Computed values

Task: estimate the PET-OMAD-S (machine-learned potential) result for a Ta dopant on a Ti site (TaTi) in a sheet of TiPtSe4 (site fraction 1/6).
Answer: substitution energy 0.90 eV

Task: estimate the r2SCAN-L result for Y2CuZnAs2O2 (No. 115).
Answer: density of states within about 0.4 eV of the Fermi energy 0.218 states/eV per atom

Q: What does HSE06 hybrid DFT give for the (001) surface of K2NiCl4 (I4/mmm) (15.0 Å film)?
A: The net magnetization is 0.29 μB/atom.

Task: estimate the HSE06+D3(BJ) result for P substituting for S (next to 2 In and 1 Sc) in ScInS3 (Cc) (1 in 18).
Answer: substitution energy 2.82 eV

Task: estimate the HSE06 hybrid DFT result for an Au dopant on a Cd site (AuCd) (site 2 of 3) in Cd5HgO6 (No. 12) (site fraction 1/15).
Answer: density of states within about 0.4 eV of the Fermi energy 0.057 states/eV per atom

Q: What does DFT (PBEsol) give for the La2Pt2In (100) surface (No. 127) (7.8 Å slab) (remark: doubtful)?
A: The density of states within about 0.2 eV of the Fermi energy is 0.677 states/eV per atom.

Task: estimate the PBEsol+DMFT result for a Ti dopant on a Zr site (TiZr) (next to 4 Hf and 8 Zr) in MgHfZr6 (No. 123) (site fraction 1/24).
Answer: largest long-lived d-shell local moment in the paramagnetic state 0.217 Bohr magnetons and maximum short-time (τ = 0) d-shell moment 1.640 Bohr magnetons

Q: What does r2SCAN meta-GGA give for a Te dopant on a S site (TeS) (3-fold site) in Cs2PbZn2S4 (No. 12) (site fraction 1/12)?
A: The theoretical maximum bandgap in the neighbourhood of the Fermi energy is 1.848 eV and the theoretical energy separation between the highest filled and lowest empty states is 1.848 eV.

Q: What does SOGGA give for the SrAgCu2Sb2 (10-10) surface (No. 164) (7.6 Å slab)?
A: The theoretical VBM–CBM gap is 0.00 eV.

Q: What does r2SCAN+D3(BJ) give for Y2STeSe (Cm)?
A: The harmonic mean of the directional hole effective masses is 1.200 m0 and the mixing energy relative to Y2SSe2 and Y2STe2 in the R3m structure is 15.83 meV/atom.

Q: What does PBEsol+D3(BJ) give for a (001) slab of calcium nitride fluoride (Ca2NF) (No. 227) (7.4 Å slab) (remark: doubtful: it includes the strain energy of another functional's geometry)?
A: The E_surf is 1.10 J/m2.

Q: What does mBJ give for SiC3O8 (No. 5)?
A: The theoretical VBM–CBM gap is 9.90 eV.

Q: What does HSE06 hybrid DFT give for GeAs2Te4 (R-3m)?
A: The theoretical maximum bandgap in the neighbourhood of the Fermi energy is 0.463 eV and the theoretical energy separation between the highest filled and lowest empty states is 0.463 eV.

Task: estimate the r2SCAN meta-GGA result for the (010) surface of Cd4HgS3Se2 (R3m) (6.3 Å film).
Answer: ionisation energy 5.93 eV

Task: estimate the HSE12s result for a 2D sheet of ScSbSe2Te.
Answer: theoretical maximum bandgap in the neighbourhood of the Fermi energy 1.527 eV and theoretical energy separation between the highest filled and lowest empty states 1.527 eV

Q: What does r2SCAN+rVV10 give for a 2D sheet of NbMoS4 (No. 8) (2 ML)?
A: The electron work function is 6.23 eV.